{"formula": "calcium magnesium sulfide CaMg2S3", "sg": "C2/m, monoclinic", "xc": "PET-OMAD-S (machine-learned potential)", "bulk modulus K [GPa]": 68}
{"formula": "LaYO2Te", "sg": "I4mm, tetragonal", "case": "-0.8% biaxial strain in the (001) plane", "xc": "r²SCAN", "m_e* [m_e]": 4.15}